According to DFT (r2SCAN), the AlN(000-1)–Rh3Te2 interface has an areal energy density of the interface of 2.12 J m-2.
According to DFT (r2SCAN), TiB2 on GaN(10-10) has an areal energy density of the interface of 2.16 J m-2.
According to DFT (r2SCAN), the 4H-SiC(000-1)–Er5Ga3 interface has an areal energy density of the interface of 1.12 J m-2.
According to DFT (r2SCAN), the Ge(111)–WGe2 interface has an areal energy density of the interface of 1.18 J m-2.
According to DFT (r2SCAN), the AlN(000-1)–CuGa2 interface has an areal energy density of the interface of 1.38 J m-2.
According to DFT (r2SCAN), the Si(111)–Pt3Zn interface has an areal energy density of the interface of -1.65 J m-2.
According to DFT (r2SCAN), the ZnO(10-10)–LaB6 interface has an areal energy density of the interface of -0.72 J m-2.
According to DFT (r2SCAN), the CdS(000-1)–ZrNi2Si2 interface has an areal energy density of the interface of 0.33 J m-2.
At the DFT (r2SCAN) level, Er5Ga3 on Ge(001) shows an areal energy density of the interface of -1.51 J m-2.
At the DFT (r2SCAN) level, the CdS(0001)–TiN interface shows an areal energy density of the interface of 0.49 J m-2.
At the DFT (r2SCAN) level, NbIr3 on AlGaN2(10-10) shows an areal energy density of the interface of 2.20 J m-2.
At the DFT (r2SCAN) level, the 4H-SiC(000-1)–ZrGa interface shows an areal energy density of the interface of 1.81 J m-2.